{"compound": "Zn3SnS2Se2", "space_group": "No. 65", "method": "r2SCAN", "density of states within about 0.2 eV of the Fermi energy [states/eV per atom]": 0.149}
{"compound": "SrZrN2", "space_group": "No. 166", "system": "(0001) plane strained biaxially by +2.4%", "method": "HSE06", "average volume per atom [Å³/atom]": 15.0}